Simulation summary

| Formula | System | Method | Remark | Result |
|---|---|---|---|---|
| monoclinic HfO₂ | complex of C on the O site and Ca on the Hf site (CO–CaHf), charge +2, at a 3-fold site of O, C1 symmetry | RPBE at r²SCAN's lattice | - | interatomic distance d_C–O from the defect C, averaged over 2 adjacent O atoms 1.323 Å |
| a-SiO₂ (4.1 OH/nm²) | reaction WF6 → WF5* + F* at a full inhibitor layer of (dimethylamino)trimethylsilane (bound by SiMe3(NMe2) + H* → SiC3H9* + C2H7N; 2.8 per nm²), 1.45 nm² cell, gas at 10 Pa | transition-state theory on rev-vdW-DF2//r²SCAN+rVV10 | not checked against measurements; from a constrained structure, not a true saddle; includes a rearrangement of the surface; one patch of a glass that a learned potential made; the product can fall back, so it assumes a further step that takes 1 s; the slab has a lower form; with estimated vibrations | log10 of the site-normalized net reaction rate in s⁻¹ at 250 °C, with competing channels neglected -21.7; log10 of the site-normalized net reaction rate in s⁻¹ at 400 °C, with competing channels neglected -20.0; log10 of the site-normalized net reaction rate in s⁻¹ at 550 °C, with competing channels neglected -19.0 |
| polar o-ZrO₂ with 6.25% of the cations replaced by La, placed by filling adjacent cation planes normal to its b axis in turn, and 1.56% of the O sites vacant for compensation | stress-free, Zr30La2O63 cell, uniform polarization reversal through the tetragonal structure | r²SCAN+rVV10 | - | mean distance moved by the anions relative to the cations 0.526 Å; mean effective charge of an anion over its switching displacement -1.97 e |
| dissociative electron attachment to gas-phase IrOF₃ yielding F⁻ and IrOF₂ | - | ωB97M-V//ωB97X-D3(BJ) | not checked against measurements | thermochemical threshold Eth(0 K) -0.50 eV |
| Al at the (10-13)[1-210] symmetric tilt grain boundary in hcp Ru | substituting for Ru, 2.25 solute atoms per nm² | r²SCAN + Landauer transport | this method missed its lab check on pure metals' clean boundaries; may not be converged | segregation-induced change in GB specific resistance 0.159 fΩ m²; specific resistance 0.477 fΩ m²; mean electron reflection probability 45.6 %; conductance per area from the Landauer formula 0.9558 ×10¹⁵ S/m² |
| NH/Rh(111) | 1.01 nm² cell | rev-vdW-DF2 | - | WF at 7.9 per nm² 2.96 eV; mean Bader charge per adsorbate at 7.9 per nm² -0.53 e; WF at 9.9 per nm² 2.69 eV; mean Bader charge per adsorbate at 9.9 per nm² -0.53 e; WF at 13.9 per nm² 2.01 eV; mean Bader charge per adsorbate at 13.9 per nm² -0.53 e |
| reaction of adsorbed MoCl₄ with adsorbed BH₂ to form adsorbed MoCl₃ and BH₂Cl on Mo(111) | - | r²SCAN+rVV10//rev-vdW-DF2 | this method puts whole depositions too far uphill | energy change of the surface reaction, each species adsorbed on its own -0.96 eV |
| gas-phase reaction GaMe3 + H2S → GaMe2(SH) + CH4 | - | transition-state theory on r²SCAN-D4//PBE0-D3(BJ) | not checked against measurements; the barrier from the reactants' complex may be much higher | common logarithm of the pseudo-unimolecular rate constant in s⁻¹ at 200 °C with the co-reactant at 100 Pa -0.3; common logarithm of the pseudo-unimolecular rate constant in s⁻¹ at 300 °C with the co-reactant at 100 Pa 0.3; common logarithm of the pseudo-unimolecular rate constant in s⁻¹ at 400 °C with the co-reactant at 100 Pa 0.7 |
| gaseous InMe2I | - | PBE0-D3(BJ) | - | interatomic distance between the central indium atom and the carbon atom of the ligand 2.139 Å; interatomic distance between the central indium atom and the iodine atom of the ligand 2.706 Å; IAO partial charge of the central In atom 0.86 e; central-atom In charge from Bader charge analysis 1.21 e |
| ScF₃(100) surface at its five-coordinated site | reaction Sc(CH3)* + F* + Al(CH3)3(g) → Sc(CH3)2* + AlF(CH3)2(g) at a top Sc atom (originally bonded to 5 F), 1.62 nm² cell | RPBE//r²SCAN+rVV10 | not checked against measurements; a state may be metastable | reaction energy of ligand uptake 1.04 eV |
| wurtzite CoO(0001) with 5.7 bridging OH per nm² (a model of cobalt's native oxide) | reaction Mo(NMe2)4 → Mo(NMe2)3* + NMe2* (with further changes of bonds; Mo(NMe2)4 = tetrakis(dimethylamido)molybdenum), 1.40 nm² cell | HSE06-D3(BJ)//r²SCAN+rVV10 | not checked against measurements; other bonds change too | ΔEr for forming the adsorbed products from the non-interacting reactants -1.47 eV |
| the gas-phase dissociative electron attachment e⁻ + GaCl2(NHtBu) → GaCl(NHtBu) + Cl⁻ | - | r²SCAN-D4//ωB97X-D3(BJ) | not checked against measurements | thermochemical threshold Eth(0 K) 0.69 eV |
| a-TiO₂ (4.1 OH/nm²) | reaction SiMe3(NMe2) → SiMe3* + NMe2* (SiMe3(NMe2) = (dimethylamino)trimethylsilane), 1.46 nm² cell, gas at 10 Pa | transition-state theory on r²SCAN+rVV10 | this method missed its lab check on sticking probabilities; one patch of a glass that a learned potential made; with estimated vibrations | base-10 logarithm of the Arrhenius A factor for reaction from the adsorbed precursor state in s⁻¹ at 250 °C 12.7; log10[k(250 °C)/s⁻¹] for the adsorbed precursor state reacting 3.5 |
| SiHCH₃* → CH₃* + SiH* on the Si-terminated C49-TiSi₂(021) surface (a < c < b) | - | optB88-vdW//rev-vdW-DF2 | the same calculation in rev-vdW-DF2 missed its lab check | activation energy from the adsorbed reactant 1.20 eV |
| gas-phase dissociative ionization e⁻ + HMe-amd → Me-amd⁺ (rearranged) + H + 2 e⁻ | parent molecule: N,N'-dimethylacetamidine | r²SCAN-D4//ωB97X-D3(BJ) | - | thermochemical threshold Eth(0 K) 12.06 eV |
| amorphous oxide of Ga and Zn in the atomic ratio 1:1 | Ga atom (neighbours O at 1.83, 1.83, 1.84 and 1.87 Å; nearest metal Zn at 3.10 Å; 2.27 Å from the defect) at interstitial H (charge +1; as a hydroxyl; nearest metals Ga at 2.3 Å, Zn at 2.3 Å, Ga at 2.4 Å, Ga at 2.6 Å and Zn at 2.8 Å) | HSE06 on r²SCAN geometries | such values missed their lab check; a learned potential made the glass | ⁷¹Ga C_Q 4.9 MHz; electric field gradient asymmetry parameter 0.61 |
| dissociation of adsorbed Nb(CH₃)₂Cl₂ into Nb(CH₃)₂Cl* and Cl* on Si-terminated NbSi₂(10-12) | - | RPBE//rev-vdW-DF2 | the surface itself rearranges; the barrier may be far too high, as the path may not begin at the reactant's lowest pose | activation energy from the adsorbed reactant 0.64 eV |
| HCl on the pristine bixbyite Y₂O₃ (111) surface | coverage 0.52 per nm², reacted: split into Cl (on Y) and H (on O), 1 Cl-H bond opened | RPBE-D3//r²SCAN+rVV10 | not checked against measurements; other products may be lower | ΔE_ads, reactive, from the gas phase (exothermic < 0) -3.06 eV |
| SiCl on Co/Si-terminated CoSi(100) | - | rev-vdW-DF2 | - | net QTAIM charge on the adsorbate -0.13 e; ΔWF on adsorption, 1.17 nm² per adsorbate 0.26 eV; upper end of the adsorbate's harmonic vibrational spectrum 259 cm⁻¹ |
| amorphous In-Ga-Zn-O (In:Ga:Zn = 4:2:3) | In atom (bonded to 5 O; to 6 O without the defect; 2.06 Å from the defect) at an O vacancy (charge 0; the missing O was bonded to 2 In and 2 Zn; nearest metals In at 2.1 Å, Zn at 2.1 Å, Zn at 2.6 Å, In at 3.2 Å and In at 3.5 Å) | HSE06 on r²SCAN geometries | such values missed their lab check, which had only other elements; a learned potential made the glass; it may ionize in a larger cell; includes a lasting rearrangement of the glass | ¹¹⁵In quadrupolar coupling constant C_Q 363 MHz |
| monolayer SnSe2 on a polar monolayer of CuInP2Se6 | √3×√3 on 1×1 cells, rotated by 30°, the polar layer strained to fit, the polar layer's dipole towards SnSe2, which lies on its side with the Cu | r²SCAN+rVV10 | not checked against measurements | Eb 16.61 meV/Å²; interlayer gap Δz between the interfacial atomic planes 3.180 Å; electrostatic potential jump across the slab, top minus bottom vacuum 0.228 V; areal density of electrons transferred from the polar layer to SnSe₂ 4.72 ×10¹² cm⁻² |
| bare CoSi₂(111) slab whose topmost trilayer is Si–Co–Si | Cl atom (bonded to Si and Co of the surface; one of 2 alike) of reacted SiCl4 (split into Cl2Si (on Co) and 2 × Cl (on Co and Si)), coverage 0.91 per nm² | r²SCAN+rVV10 | other products may be lower | r(Cl_ads–Si_surf) 2.24 Å; r(Cl_ads–Co_surf) 2.37 Å; z − z(top heavy atom of the adsorbate-free surface) 1.7 Å |
| H interstitial at the interface of coherently strained Si₀.₅Ge₀.₅ on Si(001) | 7.4 Å into the Si0.5Ge0.5 from interface 1, bonded to 1 Ge + 1 Si at charge +1, bonded to 1 Si at charge -1 | HISS | one site in one model; shallow levels aren't counted | equilibrium charge state with EF = E_VBM of Si₀.₅Ge₀.₅ 1 e; equilibrium charge state with EF at the conduction band edge of Si₀.₅Ge₀.₅ -1 e |
| Si-substituted Hf site in an a-HfO₂ stack with TaN(001) electrodes on both sides and 4.8 more O per square nanometre | 3.0 Å from the electrode's outer plane at interface 1, at a site bonded to 1 N + 6 O, 8.0×10¹³ per cm² | hybrid DFT (HSE06) | one site in one model | electron transfer to the electrode from the defect (QTAIM/Bader), number of electrons -0.06; atoms-in-molecules (AIM) net charge on the silicon atom 3.29 e |